zinc-blende GaAs in F-43m / r²SCANh / TO phonon at Γ: 269 cm⁻¹ [measured: zone-centre TO phonon 268.2 cm⁻¹ (300 K, FTIR reflectivity fit)]
rock-salt strontium monoselenide / B3LYP / TO phonon at Γ: 124 cm⁻¹ [measured: zone-centre TO phonon 141 cm⁻¹]
rock-salt baria / vdW-DF-cx / TO phonon at Γ: 101 cm⁻¹ [measured: zone-centre TO phonon 132 cm⁻¹ (cubic)]
orthorhombic antimony(III) selenide in Pnma / LDA (remark: the highest polar mode's) / TO phonon at Γ: 214 cm⁻¹